[DFT (PBE)] YReRu2Si2 (Cmmm), +2% uniaxial strain along [100]: longest Re bond length in the first coordination shell = 2.726 angstrom, avg. transverse strain εT = -0.437 %
[DFT (PBEsol)] ReTcB4 (C2/m), -0.75% biaxial strain in the (001) plane: longest Re bond length in the first coordination shell = 2.242 angstrom, relative change in the (001) interplanar spacing = 0.378 %